crystal; symmetry; method; remark; ΔEf [eV/atom]
PbGeSe2; I4_1/amd, No. 141; r2SCAN; doubtful: it includes the strain energy of another functional's geometry; -0.35